{"compound": "gaseous TiEt", "system": "name: ethyltitanium", "method": "G0W0@ωB97X-D3(BJ)//ωB97X-D3(BJ)", "remark": "not checked against measurements", "binding energy of occupied level 1 (counted from the highest, with levels of like energy grouped) [eV]": 6.4, "binding energy of occupied level 2 (counted from the highest, with levels of like energy grouped) [eV]": 7.1, "binding energy of occupied level 3 (counted from the highest, with levels of like energy grouped) [eV]": 8.3, "binding energy of occupied level 4 (counted from the highest, with levels of like energy grouped) [eV]": 8.5, "binding energy of occupied level 5 (counted from the highest, with levels of like energy grouped) [eV]": 11.9, "binding energy of occupied level 6 (counted from the highest, with levels of like energy grouped) [eV]": 12.2}
{"compound": "gaseous Si(OEt)4", "system": "name: tetraethoxysilane (TEOS)", "method": "G0W0@ωB97X-D3(BJ)//ωB97X-D3(BJ)", "binding energy of occupied level 1 (counted from the highest, with levels of like energy grouped) [eV]": 10.4, "binding energy of occupied level 2 (counted from the highest, with levels of like energy grouped) [eV]": 10.9, "binding energy of occupied level 3 (counted from the highest, with levels of like energy grouped) [eV]": 11.4, "binding energy of occupied level 4 (counted from the highest, with levels of like energy grouped) [eV]": 11.7, "binding energy of occupied level 5 (counted from the highest, with levels of like energy grouped) [eV]": 13.1, "binding energy of occupied level 6 (counted from the highest, with levels of like energy grouped) [eV]": 13.6}